Simulation summary

When a germanium-on-silicon substitution (GeSi) (next to 2 Co, 2 Ni and 6 Si) in Co1 Ni3 Si8 (Cmmm, orthorhombic) (1 in 16) is calculated with DFT-LDA, the substitution energy E_sub is 0.70 eV. We ran DFT-LDA on V substituting for Ge (site 2 of 3) in Ge3Si3N8 (Cc) (1 in 6) (remark: doubtful: it includes the strain energy of another functional's geometry) and found that its substitution energy E_sub is -0.98 eV. When an indium-on-germanium substitution (InGe) in ordered Sn0.5Ge0.5O2 (Cmmm, orthorhombic) (1 in 4) is calculated with DFT (PBE), the substitution energy E_sub is 1.82 eV. When a phosphorus-on-silicon substitution (PSi) (site 1 of 7) in ordered Ge0.125Si0.875 (Pm, monoclinic) (1 in 28) is calculated with LAK (remark: doubtful: it includes the strain energy of another functional's geometry), the substitution energy E_sub is 0.61 eV. When a lead-on-germanium substitution (PbGe) in a sheet of Ge1 Se1 (1 in 16) is calculated with MACE-MPA-0 (machine-learned potential) (remark: doubtful: it relaxed to a cell whose proportions differ from the given one's by over 8%), the substitution energy E_sub is -0.47 eV. We ran DFT (PBE) on an antimony-on-selenium substitution (SbSe) in Mg6 S5 Se1 (P3m1, trigonal) (1 in 4) (remark: doubtful: it includes the strain energy of another functional's geometry) and found that its substitution energy E_sub is 3.42 eV. We ran r2SCAN meta-GGA on a silver-on-lithium substitution (AgLi) in alpha-LiSiNO (1 in 8) (remark: doubtful: it includes the strain energy of another functional's geometry) and found that its substitution energy E_sub is 4.06 eV. We ran PET-MAD-S 1.6 (machine-learned potential) on a gallium-on-silicon substitution (GaSi) in CaF2-type CoSi2 (1 in 16) and found that its substitution energy E_sub is 0.74 eV. When a chlorine-on-oxygen substitution (ClO) (next to 1 Ge and 2 Si) in ordered Ge0.5Si0.5O2 (Cmmm, orthorhombic) (1 in 16) is calculated with PBE+D3(BJ) (remark: doubtful: it includes the strain energy of another functional's geometry), the substitution energy E_sub is 5.02 eV. When a phosphorus-on-tellurium substitution (PTe) (3-fold site) in a sheet of Sb2 Se1 Te2 (1 in 14) is calculated with DFT (PBE) (remark: doubtful: it includes the strain energy of another functional's geometry), the substitution energy E_sub is 1.09 eV. When a mercury-on-gallium substitution (HgGa) in a sheet of Al1 Ga1 O3 (1 in 7) is calculated with DFT (PBEsol), the substitution energy E_sub is 5.16 eV. We ran DFT (PBE) on an aluminum-on-silicon substitution (AlSi) in Ge1 Si1 W1 (I4mm, tetragonal) (1 in 9) (remark: doubtful: it includes the strain energy of another functional's geometry) and found that its substitution energy E_sub is -0.14 eV. When a cadmium-on-indium substitution (CdIn) (site 2 of 2) in Ga2 In1 N3 (P3m1, trigonal) (1 in 6) is calculated with DFT-LDA (remark: doubtful: it includes the strain energy of another functional's geometry), the substitution energy E_sub is 1.95 eV. We ran PET-OMAD-S (machine-learned potential) on a chlorine-on-tellurium substitution (ClTe) (site 1 of 2) in S1 Se1 Te2 W2 (P3m1, trigonal) (1 in 8) (remark: doubtful: it includes the strain energy of another functional's geometry) and found that its substitution energy E_sub is 0.07 eV. We ran PET-MAD-S 1.6 (machine-learned potential) on an antimony-on-niobium substitution (SbNb) (site 4 of 5) in N5 Nb5 Ta1 Zr2 (Pmm2, orthorhombic) (1 in 10) and found that its substitution energy E_sub is 4.29 eV. When a sulfur-on-nitrogen substitution (SN) in N1 Nb1 (I41md, tetragonal) (1 in 18) is calculated with DFT (PBE), the substitution energy E_sub is 2.24 eV. We ran PET-OMat-S (machine-learned potential) on Sb substituting for Ge (next to 1 Ge and 3 Si) in SnGe2Si5 (P3m1) (1 in 8) and found that its substitution energy E_sub is 0.80 eV. When a selenium-on-sulfur substitution (SeS) in wurtzite ZnS (P63mc, hexagonal) (1 in 18) is calculated with DFT (PBEsol) (remark: doubtful: it includes the strain energy of another functional's geometry), the substitution energy E_sub is 0.37 eV. When a sulfur-on-chlorine substitution (SCl) in fluorite-type SrCl2 (Fm-3m, cubic) (1 in 16) is calculated with revPBE, the substitution energy E_sub is 3.42 eV. We ran LAK on a chromium-on-vanadium substitution (Cr_V) in S2 Sc1 Si2 V1 (P4mm, tetragonal) (1 in 4) (remark: doubtful: it includes the strain energy of another functional's geometry) and found that its substitution energy E_sub is 0.72 eV. We ran DFT-LDA on a nitrogen-on-oxygen substitution (N_O) (next to 1 Ir and 2 Nb) in Ir2 Nb1 O8 V1 (Pmmm, orthorhombic) (1 in 16) (remark: doubtful: it includes the strain energy of another functional's geometry) and found that its substitution energy E_sub is 2.57 eV. We ran r2SCAN+rVV10 on a fluorine-on-oxygen substitution (FO) in rhombohedral BaTiO3 (R3m, rhombohedral) (1 in 21) (remark: doubtful: it includes the strain energy of another functional's geometry) and found that its substitution energy E_sub is -0.70 eV. We ran PBE+D3(BJ) on a phosphorus-on-sulfur substitution (PS) (site 2 of 3) in S3 Ti1 (P21/m, monoclinic) (1 in 24) and found that its substitution energy E_sub is 2.07 eV. We ran DFT (PBEsol) on B substituting for C (site 2 of 2) in TiMoCN (P3m1) (1 in 8) and found that its substitution energy E_sub is 0.77 eV. We ran RPBE on a bismuth-on-strontium substitution (BiSr) in tetragonal SrHfO3 (I4/mcm, tetragonal) (1 in 8) (remark: doubtful: it includes the strain energy of another functional's geometry) and found that its substitution energy E_sub is 6.54 eV. When an arsenic-on-antimony substitution (AsSb) (next to 2 Ga and 2 In) in Ga1 In2 Sb3 (Cm, monoclinic) (1 in 15) is calculated with r2SCAN meta-GGA, the substitution energy E_sub is -0.14 eV. When a gallium-on-cadmium substitution (GaCd) (site 3 of 3) in Cd3 Cu1 Th8 (P422, tetragonal) (1 in 6) is calculated with r2SCAN meta-GGA, the substitution energy E_sub is -0.97 eV. When a tungsten-on-titanium substitution (WTi) in Si1 Ti1 (Cmmm, orthorhombic) (1 in 16) is calculated with MACE-MPA-0 (machine-learned potential), the substitution energy E_sub is 1.36 eV. When an oxygen-on-nitrogen substitution (ON) in C1 N1 Zr2 (Pmmm, orthorhombic) (under +3% of biaxial strain in the (100) plane ({110} on the underlying cubic axes), 1 in 8) is calculated with SevenNet-l3i5 (machine-learned potential), the substitution energy E_sub is -1.65 eV. When a sulfur-on-nitrogen substitution (SN) (site 2 of 4) in Al1 N6 Sc5 (P2/m, monoclinic) (1 in 12) is calculated with DFT-LDA (remark: doubtful: it includes the strain energy of another functional's geometry), the substitution energy E_sub is 1.80 eV. When a neodymium-on-cerium substitution (NdCe) in fluorite CeO2 (1 in 8) is calculated with SevenNet-0 (machine-learned potential), the substitution energy E_sub is 1.97 eV. When an aluminum-on-silicon substitution (AlSi) (site 1 of 2) in 4H-SiC (under +1% of biaxial strain in the (0001) plane, 1 in 16) is calculated with DFT-LDA (remark: doubtful: it includes the strain energy of another functional's geometry), the substitution energy E_sub is 1.70 eV.